Computed values

Formula, Symmetry, System, Method, Remark, Result
wurtzite BeO, P63mc, "vacancy of Be next to interstitial H, in its lowest form at each charge", DFT-HSE06, not checked against measurements, transition level above the valence band top at a hydrostatic volume change of -1.5% (+1/0) 0.863 eV; transition level above the valence band top at a hydrostatic volume change of +1.5% (+1/0) 0.901 eV; transition level above the valence band top at -2% biaxial strain in the (001) plane (+1/0) 0.886 eV; transition level above the valence band top at +2% biaxial strain in the (001) plane (+1/0) 0.788 eV; transition level above the valence band top at -1% strain under uniaxial stress along [100] in the most favourable orientation (+1/0) 0.891 eV; transition level above the valence band top at +1% strain under uniaxial stress along [100] in the most favourable orientation (+1/0) 0.858 eV
theta-aluminium oxide, -, "Vac_Al–F_O, in its lowest form at each charge", DFT-HSE06, the supercell may bias an open shell's anisotropy; not checked against measurements, transition level above the valence band top at a hydrostatic volume change of -1.5% (0/-1) 1.148 eV; transition level above the valence band top at a hydrostatic volume change of +1.5% (0/-1) 1.224 eV; transition level above the valence band top at -2% biaxial strain in the (001) plane (0/-1) 1.039 eV; transition level above the valence band top at +2% biaxial strain in the (001) plane (0/-1) 1.344 eV; transition level above the valence band top at -1% strain under uniaxial stress along [100] (0/-1) 1.149 eV; transition level above the valence band top at +1% strain under uniaxial stress along [100] (0/-1) 1.222 eV
α-quartz silicon dioxide, No. 154, "Pt_Si, in its lowest form at each charge", DFT-HSE06, the spin is unsure; the supercell may bias an open shell's anisotropy; not checked against measurements, transition level above the valence band top at a hydrostatic volume change of -1.5% (+1/0) 1.321 eV; transition level above the valence band top at a hydrostatic volume change of +1.5% (+1/0) 1.156 eV; transition level above the valence band top at -2% biaxial strain in the (001) plane (+1/0) 1.509 eV; transition level above the valence band top at +2% biaxial strain in the (001) plane (+1/0) 0.988 eV; transition level above the valence band top at -1% strain under uniaxial stress along [100] in the most favourable orientation (+1/0) 1.291 eV; transition level above the valence band top at +1% strain under uniaxial stress along [100] in the most favourable orientation (+1/0) 1.189 eV
4H-carborundum, -, "H_i–Cl_C, in its lowest form at each charge", DFT-HSE06, its two charges lie on unlike sites or axes; not checked against measurements, transition level above the valence band top at a hydrostatic volume change of -1.5% (+1/0) 2.577 eV; transition level above the valence band top at a hydrostatic volume change of +1.5% (+1/0) 2.547 eV; transition level above the valence band top at -2% biaxial strain in the (001) plane (+1/0) 2.542 eV; transition level above the valence band top at +2% biaxial strain in the (001) plane (+1/0) 2.397 eV; transition level above the valence band top at -1% strain under uniaxial stress along [100] in the most favourable orientation (+1/0) 2.483 eV; transition level above the valence band top at +1% strain under uniaxial stress along [100] in the most favourable orientation (+1/0) 2.500 eV
zinc-blende SiGe, -, "Ir_Si, an ordered alloy, in its lowest form at each charge", DFT-HSE06, not checked against measurements, transition level above the valence band top at a hydrostatic volume change of -1.5% (+1/0) 0.537 eV; transition level above the valence band top at a hydrostatic volume change of +1.5% (+1/0) 0.538 eV; transition level above the valence band top at -2% biaxial strain in the (001) plane in the most favourable orientation (+1/0) 0.314 eV; transition level above the valence band top at +2% biaxial strain in the (001) plane in the most favourable orientation (+1/0) 0.295 eV; transition level above the valence band top at -1% strain under uniaxial stress along [110] in the most favourable orientation (+1/0) 0.442 eV; transition level above the valence band top at +1% strain under uniaxial stress along [110] in the most favourable orientation (+1/0) 0.438 eV
hafnium zirconate, No. 7, "Vac_Zr–F_O, an ordered alloy, in its lowest form at each charge", DFT-HSE06, its two charges lie on unlike sites or axes; not checked against measurements, transition level above the valence band top at a hydrostatic volume change of -1.5% (-1/-3) 1.746 eV; transition level above the valence band top at a hydrostatic volume change of +1.5% (-1/-3) 1.701 eV; transition level above the valence band top at -2% biaxial strain in the (001) plane (-1/-3) 1.788 eV; transition level above the valence band top at +2% biaxial strain in the (001) plane (-1/-3) 1.660 eV; transition level above the valence band top at -1% strain under uniaxial stress along [100] (-1/-3) 1.743 eV; transition level above the valence band top at +1% strain under uniaxial stress along [100] (-1/-3) 1.704 eV
ferroelectric orthorhombic hafnium dioxide, -, "H_i–Vac_O, in its lowest form at each charge", DFT-HSE06, its two charges lie on unlike sites or axes; not checked against measurements, transition level above the valence band top at a hydrostatic volume change of -1.5% (-1/-3) 5.584 eV; transition level above the valence band top at a hydrostatic volume change of +1.5% (-1/-3) 5.465 eV; transition level above the valence band top at -2% biaxial strain in the (001) plane (-1/-3) 5.501 eV; transition level above the valence band top at +2% biaxial strain in the (001) plane (-1/-3) 5.497 eV; transition level above the valence band top at -1% strain under uniaxial stress along [100] (-1/-3) 5.495 eV; transition level above the valence band top at +1% strain under uniaxial stress along [100] (-1/-3) 5.542 eV
aluminium nitride, -, "Si_Al–C_N, in its lowest form at each charge", DFT-HSE06, the pair may not be bound; not checked against measurements, transition level above the valence band top at a hydrostatic volume change of -1.5% (+2/+1) 0.015 eV; transition level above the valence band top at a hydrostatic volume change of +1.5% (+2/+1) 0.082 eV; transition level above the valence band top at -2% biaxial strain in the (001) plane (+2/+1) 0.204 eV; transition level above the valence band top at -1% strain under uniaxial stress along [100] in the most favourable orientation (+2/+1) 0.124 eV; transition level above the valence band top at +1% strain under uniaxial stress along [100] in the most favourable orientation (+2/+1) 0.043 eV
β-trisilicon tetranitride, No. 176, "Vac_Si–Vac_N, in its lowest form at each charge", DFT-HSE06, not checked against measurements, transition level above the valence band top at a hydrostatic volume change of -1.5% (-1/-3) 2.494 eV; transition level above the valence band top at a hydrostatic volume change of +1.5% (-1/-3) 2.339 eV; transition level above the valence band top at -2% biaxial strain in the (001) plane (-1/-3) 2.509 eV; transition level above the valence band top at +2% biaxial strain in the (001) plane (-1/-3) 2.265 eV; transition level above the valence band top at -1% strain under uniaxial stress along [100] in the most favourable orientation (-1/-3) 2.454 eV; transition level above the valence band top at +1% strain under uniaxial stress along [100] in the most favourable orientation (-1/-3) 2.390 eV
monoclinic zirconium oxide, -, "N_O–Cl_O, in its lowest form at each charge", DFT-HSE06, "the supercell may bias an open shell's anisotropy; unreliable, as a carrier is only weakly bound; its two charges lie on unlike sites or axes; not checked against measurements", transition level above the valence band top at a hydrostatic volume change of -1.5% (0/-1) 5.002 eV; transition level above the valence band top at a hydrostatic volume change of +1.5% (0/-1) 4.968 eV; transition level above the valence band top at -2% biaxial strain in the (001) plane (0/-1) 5.100 eV; transition level above the valence band top at +2% biaxial strain in the (001) plane (0/-1) 4.924 eV; transition level above the valence band top at -1% strain under uniaxial stress along [100] (0/-1) 5.016 eV; transition level above the valence band top at +1% strain under uniaxial stress along [100] (0/-1) 4.940 eV
indium gallium zinc oxide, No. 10, "Li_Zn–F_O, with its cations ordered, in its lowest form at each charge", DFT-HSE06, the supercell may bias an open shell's anisotropy; not checked against measurements, transition level above the valence band top at a hydrostatic volume change of -1.5% (+1/0) 0.153 eV; transition level above the valence band top at a hydrostatic volume change of +1.5% (+1/0) 0.267 eV; transition level above the valence band top at +2% biaxial strain in the (001) plane (+1/0) 0.172 eV; transition level above the valence band top at -1% strain under uniaxial stress along [100] (+1/0) 0.214 eV; transition level above the valence band top at +1% strain under uniaxial stress along [100] (+1/0) 0.208 eV
cubic indium sesquioxide, -, "Na_In, in its lowest form at each charge", DFT-HSE06, its two charges lie on unlike sites or axes; not checked against measurements, transition level above the valence band top at a hydrostatic volume change of -1.5% (0/-2) 1.553 eV; transition level above the valence band top at a hydrostatic volume change of +1.5% (0/-2) 1.500 eV; transition level above the valence band top at -2% biaxial strain in the (001) plane in the most favourable orientation (0/-2) 1.649 eV; transition level above the valence band top at +2% biaxial strain in the (001) plane in the most favourable orientation (0/-2) 1.528 eV; transition level above the valence band top at -1% strain under uniaxial stress along [110] in the most favourable orientation (0/-2) 1.567 eV; transition level above the valence band top at +1% strain under uniaxial stress along [110] in the most favourable orientation (0/-2) 1.526 eV
magnesia, -, "Pd_Mg, in its lowest form at each charge", DFT-HSE06, the supercell may bias an open shell's anisotropy; not checked against measurements, transition level above the valence band top at a hydrostatic volume change of -1.5% (0/-1) 4.328 eV; transition level above the valence band top at a hydrostatic volume change of +1.5% (0/-1) 4.174 eV; transition level above the valence band top at -2% biaxial strain in the (001) plane in the most favourable orientation (0/-1) 4.145 eV; transition level above the valence band top at +2% biaxial strain in the (001) plane in the most favourable orientation (0/-1) 3.960 eV; transition level above the valence band top at -1% strain under uniaxial stress along [110] in the most favourable orientation (0/-1) 4.209 eV; transition level above the valence band top at +1% strain under uniaxial stress along [110] in the most favourable orientation (0/-1) 4.147 eV
wurtzite GaN, P63mc, "F on N's site next to F on N's site, in its lowest form at each charge", DFT-HSE06, the pair may not be bound; its two charges lie on unlike sites or axes; not checked against measurements, transition level above the valence band top at a hydrostatic volume change of -1.5% (+4/+2) 1.286 eV; transition level above the valence band top at a hydrostatic volume change of +1.5% (+4/+2) 1.374 eV; transition level above the valence band top at -2% biaxial strain in the (001) plane (+4/+2) 1.152 eV; transition level above the valence band top at +2% biaxial strain in the (001) plane (+4/+2) 1.344 eV; transition level above the valence band top at -1% strain under uniaxial stress along [100] in the most favourable orientation (+4/+2) 1.248 eV; transition level above the valence band top at +1% strain under uniaxial stress along [100] in the most favourable orientation (+4/+2) 1.286 eV
elemental silicon, -, "F_i–Te_Si, in its lowest form at each charge", DFT-HSE06, "unreliable, as a carrier is only weakly bound; a charge isn't stable at this strain", transition level above the valence band top at a hydrostatic volume change of -1.5% (+1/0) 1.128 eV; transition level above the valence band top at a hydrostatic volume change of +1.5% (+1/0) 1.164 eV; transition level above the valence band top at -2% biaxial strain in the (001) plane in the most favourable orientation (+1/0) 0.967 eV; transition level above the valence band top at +2% biaxial strain in the (001) plane in the most favourable orientation (+1/0) 0.919 eV; transition level above the valence band top at -1% strain under uniaxial stress along [110] in the most favourable orientation (+1/0) 1.053 eV; transition level above the valence band top at +1% strain under uniaxial stress along [110] in the most favourable orientation (+1/0) 1.078 eV